First-principles data

the Boltzmann equation for a metal (on r2SCAN's electron-phonon coupling, with PBEsol's spin-orbit correction) predicts that Y2CuSn6 (Cmmm) has an electron mean free path λ at 300 K (r2SCAN, with any SOC correction) of 11.7 nm, a ρ$_{ph}$(300 K) from r2SCAN with any SOC correction of 20.97 μΩ-cm, an electrical resistivity of a square nanowire 8 nm wide at 300 K (r2SCAN, with any SOC correction) of 32.7 μΩ-cm, a τ$_{Drude}$ (300 K, r2SCAN, SOC-corrected where applicable) of 13.0 fs, a ratio of the largest to the smallest principal resistivity of 3.69 and an electron-phonon resistivity at 300 K along the direction of highest conductivity of 13.85 μΩ-cm.

r²SCAN predicts that tetragonal Mo$_{4}$N$_{3}$ (molybdenum nitride) (I4/mmm) has a site magnetic moment (max.) of 0.57 μB, a J$_{s}$ of 0.00 T, a magnitude of the spin polarisation P at the Fermi energy of 0.00 % and an E(lowest non-FM order) − E(FM) of -18 meV per magnetic atom.

r²SCAN gives a B1 lanthanum nitride(100) slab an IP of 2.97 eV.

r²SCAN predicts that BaUO4 (Pbcm) has a formation energy per atom of -3.44 eV/atom. As measured, BaUO4 (Pbcm) has a formation enthalpy of -1988.2 kJ/mol (298 K).